Calculations on a nearest-neighbor $\mathrm{S_{N}}$–$\mathrm{C_{N}}$ pair in c-BN (charge +1, spin 1/2, about Cs symmetry, nucleus: B with 2 N at 1.52 Å, 1 C at 1.57 Å and 1 S at 1.81 Å, 1.57 Å from the atom with the most spin) with DD-PBE0 on HSE06 geometries yield an a$_{iso}$(¹¹B) of 16.0 MHz, a b(¹¹B) (A∥ = a + 2b) of 5.65 MHz, a ¹¹B nuclear quadrupole coupling eQV_zz/h of 1.81 MHz and a spin-up minus spin-down electron count in the atom's Voronoi cell of 0.043 electrons.